{"compound": "Y2Mn3Al9", "space_group": "Cmcm, No. 63", "method": "r2SCAN", "shortest Mn–Al bond length [Å]": 2.58, "shortest Y–Al bond length [Å]": 3.04}
{"compound": "Ba4Fe3S6F4", "space_group": "Pnma, No. 62", "method": "r2SCAN", "shortest Fe–S bond length [Å]": 2.22, "shortest Ba–F bond length [Å]": 2.63}
{"compound": "C14H17Cl3CuN2O2", "space_group": "P-1, No. 2", "method": "r2SCAN+rVV10", "shortest H–C bond length [Å]": 1.08, "shortest C–O bond length [Å]": 1.29, "shortest N–C bond length [Å]": 1.29, "smallest carbon–carbon separation d_min [Å]": 1.38, "shortest C–Cl bond length [Å]": 1.77, "shortest N–Cu bond length [Å]": 1.90}
{"compound": "CaGaGe3", "space_group": "P21/m, No. 11", "method": "r2SCAN", "smallest germanium–germanium separation d_min [Å]": 2.46, "shortest Ga–Ge bond length [Å]": 2.48, "shortest Ca–Ge bond length [Å]": 3.06}
{"compound": "CsK2ScF6", "space_group": "P21/c, No. 14", "method": "r2SCAN", "shortest Sc–F bond length [Å]": 2.01, "shortest K–F bond length [Å]": 2.61, "shortest Cs–F bond length [Å]": 2.80}
{"compound": "BaYCuS3", "space_group": "P21/m, No. 11", "method": "r2SCAN", "shortest Cu–S bond length [Å]": 2.33, "shortest Y–S bond length [Å]": 2.70, "shortest Ba–S bond length [Å]": 3.17}
{"compound": "Pd2SnBi", "space_group": "Pmmn, No. 59", "method": "r2SCAN", "shortest Pd–Sn bond length [Å]": 2.71, "shortest Pd–Bi bond length [Å]": 2.85}
{"compound": "Ca2Zn3Ge", "space_group": "Pmc21, No. 26", "method": "r2SCAN", "smallest zinc–zinc separation d_min [Å]": 2.56, "shortest Zn–Ge bond length [Å]": 2.59, "shortest Ca–Ge bond length [Å]": 3.05, "shortest Ca–Zn bond length [Å]": 3.06}
{"compound": "FrPd2S3", "space_group": "R-3m, No. 166", "method": "r2SCAN+rVV10", "shortest Pd–S bond length [Å]": 2.34, "shortest Fr–Pd bond length [Å]": 3.60}
{"compound": "C5H16CdCl2O9P2", "space_group": "P-1, No. 2", "method": "r2SCAN+rVV10", "shortest H–O bond length [Å]": 0.97, "shortest H–C bond length [Å]": 1.09, "shortest C–O bond length [Å]": 1.45, "shortest P–O bond length [Å]": 1.49, "shortest C–Cl bond length [Å]": 1.79, "shortest Cd–O bond length [Å]": 2.24}
{"compound": "ordered RaI1.5Br0.5", "space_group": "C2/m, No. 12", "method": "r2SCAN+rVV10", "shortest Ra–Br bond length [Å]": 3.41, "shortest Ra–I bond length [Å]": 3.54}
{"compound": "Yb2Pd6In13", "space_group": "C2/m, No. 12", "method": "r2SCAN", "shortest Pd–In bond length [Å]": 2.67, "shortest Yb–In bond length [Å]": 3.23}
{"compound": "LaAg2GaSn", "space_group": "P4/nmm, No. 129", "method": "r2SCAN", "shortest Ag–Ga bond length [Å]": 2.60, "shortest Ag–Sn bond length [Å]": 2.66, "shortest La–Sn bond length [Å]": 3.47}
{"compound": "Mg3OsO6", "space_group": "R-3", "method": "r2SCAN", "shortest Os–O bond length [Å]": 1.91, "shortest Mg–O bond length [Å]": 2.02}
{"compound": "La2RhTl8", "space_group": "P4/mmm", "method": "r2SCAN", "shortest Rh–Tl bond length [Å]": 2.85, "smallest thallium–thallium separation d_min [Å]": 3.03, "shortest La–Tl bond length [Å]": 3.36}
{"compound": "SrZn(AsO4)(OH)", "space_group": "P212121", "method": "r2SCAN", "shortest H–O bond length [Å]": 0.98, "shortest As–O bond length [Å]": 1.69, "shortest Zn–O bond length [Å]": 1.94, "shortest Sr–O bond length [Å]": 2.49}
{"compound": "Tl6SnBr8", "space_group": "R-3, No. 148", "method": "r2SCAN+rVV10", "shortest Sn–Br bond length [Å]": 2.96, "shortest Tl–Br bond length [Å]": 3.24}
{"compound": "CrZrTiO6", "space_group": "P42nm, No. 102", "method": "r2SCAN+U", "shortest Cr–O bond length [Å]": 1.91, "shortest Ti–O bond length [Å]": 1.95, "shortest Zr–O bond length [Å]": 2.06}
{"compound": "YTe", "space_group": "P63/mmc, No. 194", "method": "r2SCAN+rVV10", "shortest Y–Te bond length [Å]": 3.09}
{"compound": "CaIr2P2", "space_group": "P3221, No. 154", "method": "r2SCAN", "shortest Ir–P bond length [Å]": 2.24, "shortest Ca–P bond length [Å]": 3.00}
{"compound": "CsCdAsO4", "space_group": "P21/m", "method": "r2SCAN", "shortest As–O bond length [Å]": 1.68, "shortest Cd–O bond length [Å]": 2.29, "shortest Cs–O bond length [Å]": 2.89}
{"compound": "SbPSe3", "space_group": "Pnma, No. 62", "method": "r2SCAN+rVV10", "shortest P–Se bond length [Å]": 2.43, "shortest Sb–Se bond length [Å]": 2.62}
{"compound": "VIrZn2", "space_group": "F-43m, No. 216", "method": "r2SCAN", "shortest Ir–Zn bond length [Å]": 2.60, "shortest V–Zn bond length [Å]": 2.60}
{"compound": "AgCu3O4", "space_group": "P42/m, No. 84", "method": "r2SCAN+U", "shortest Cu–O bond length [Å]": 1.94, "shortest Ag–O bond length [Å]": 2.18}